## Pd3Ge [Pnma]
HISS results
DOS within ~0.4 eV of EF: 0.201 states/eV per atom

## Pt2S2SeTe [P3m1], neutral interstitial H atom (H_i), 36 atoms/cell
r2SCAN+D3(BJ) results
DOS within ~0.4 eV of EF: 0.223 states/eV per atom

## L12 InPt3 [Pm-3m], Bi substitutional on In (BiIn), 1/8 substitution
DFT (PBEsol) results
DOS within ~0.4 eV of EF: 0.625 states/eV per atom

## NiVZr [Amm2], neutral vacant Ni site (Va_Ni) (next to 2 Ni, 4 V and 6 Zr), 36 atoms/cell
hybrid DFT (HSE06) results
DOS within ~0.4 eV of EF: 0.790 states/eV per atom

## YLaP2 [P4/mmm], Ba substitutional on Y (BaY), 1/8 substitution
DFT (r2SCAN) results
DOS within ~0.4 eV of EF: 0.339 states/eV per atom

## Y3MgBa3Se8 [R-3m], P substitutional on Se (PSe) (6-fold site), 1/16 substitution
DFT (PBEsol) results
DOS within ~0.4 eV of EF: 0.158 states/eV per atom

## CoRuSc2 [Fm-3m], Al substitutional on Co (AlCo), 1/8 substitution
DFT (LDA) results
DOS within ~0.4 eV of EF: 0.598 states/eV per atom

## ScAgGa [P31m], Au substituting for Ag (next to 3 Ga and 6 Sc), 1 in 9
DFT (PBEsol) results
DOS within ~0.4 eV of EF: 0.469 states/eV per atom

## In2Al16Cu9Ag9 [Cm], intermediate pair configuration
DFT (PBEsol) results
DOS within ~0.4 eV of EF: 0.307 states/eV per atom
pair interaction energy E_int (negative values indicate attraction): -0.142 eV

## Al2AgTi [P4mm], neutral vacant Ag site (VAg), 32 atoms/cell
SG4 results
DOS within ~0.4 eV of EF: 0.568 states/eV per atom

## CoB [I41/amd]
hybrid DFT (HSE06) results
DOS within ~0.4 eV of EF: 0.285 states/eV per atom

## IrO2 [Pa-3], As substituting for Ir, 1 in 16
OFR2 results
DOS within ~0.4 eV of EF: 0.558 states/eV per atom

## NpPd2Si2 [I4/mmm], Sb substituting for Si, 1 in 10
DFT (r2SCAN) results
remark: not the ground state
DOS within ~0.4 eV of EF: 0.773 states/eV per atom
spin polarization near the Fermi level: 29.07 %
total magnetic moment per cell: 19.53 μ_B
largest local spin magnetic moment μ_spin: 3.761 μ_B

## MoSi2-type Ti2Pd [I4/mmm], Lu substituting for Ti, 1 in 18
DFT (PBEsol) results
DOS within ~0.4 eV of EF: 0.789 states/eV per atom

## Zr3Hf2Sb3 [P63/mcm]
DFT (r2SCAN) results
DOS within ~0.4 eV of EF: 0.789 states/eV per atom

## Mo4Nb3 [R-3], Ta substitutional on Nb (TaNb), 1/12 substitution
DFT (PBEsol) results
DOS within ~0.4 eV of EF: 0.616 states/eV per atom

## Ti5Si3 [P63/mcm], Na substitutional on Ti (NaTi) (15-fold site), 1/20 substitution
DFT (r2SCAN) results
DOS within ~0.4 eV of EF: 0.631 states/eV per atom

## Al3NiTa2 [R-3m], Cu substitutional on Ni (CuNi), 1/4 substitution
DFT (PBEsol) results
DOS within ~0.4 eV of EF: 0.496 states/eV per atom

## CoTeI [Pmmn], neutral vacant I site (VI), 24 atoms/cell
rVV10 results
DOS within ~0.4 eV of EF: 0.682 states/eV per atom

## WHfSi [Pnma], Au substitutional on Hf (AuHf), 1/8 substitution
hybrid DFT (HSE06) results
DOS within ~0.4 eV of EF: 0.260 states/eV per atom

## VMoSe4 [Pmma]
r2SCAN+rVV10 results
DOS within ~0.4 eV of EF: 0.391 states/eV per atom
spin polarization near the Fermi level: -22.36 %
largest local spin magnetic moment μ_spin: 0.855 μ_B

## Rh2CaSi2 [I4/mmm], Al substitutional on Si (AlSi), 1/10 substitution
optB88-vdW results
DOS within ~0.4 eV of EF: 0.351 states/eV per atom

## La5CaS8 [I-4]
r2SCAN+SOC results
DOS within ~0.4 eV of EF: 0.539 states/eV per atom

## Co5RuWNb [Pmm2], neutral antisite W on the Ru sublattice (WRu), 32 atoms/cell
TM results
DOS within ~0.4 eV of EF: 0.842 states/eV per atom